crystal, method, remark, thermochemical threshold at 0 K [eV]
the gas-phase dissociative ionization e⁻ + YCl2(OMe) → YCl(OMe)⁺ + Cl + 2 e⁻, PBE0-D3(BJ)//ωB97X-D3(BJ), not checked against measurements, 11.19